Formula & System & Functional & Remark & Result \\
\hline
SiH2Cl2 adsorbed on bare zinc-blende ZnS(110) & coverage 0.82 per nm², intact & rev-vdW-DF2//r2SCAN+rVV10 & the same calculation in r2SCAN+rVV10 missed its lab check & E$_{ad}$ (negative values indicate attraction to the surface) -0.50 eV \\
atomic Br adsorbate on Si-terminated t-WSi$_2$(112) with 14.5 preadsorbed Si/nm² & supercell area of 1.24 nm² & RPBE//rev-vdW-DF2 & the same calculation in rev-vdW-DF2 missed its lab check on clean surfaces; the search may have missed a lower arrangement of the layer & adsorption energy, with more negative values meaning stronger binding -2.79 eV; E$_{ads}$ − E$_{ads}$(clean surface), positive if weaker 0.13 eV \\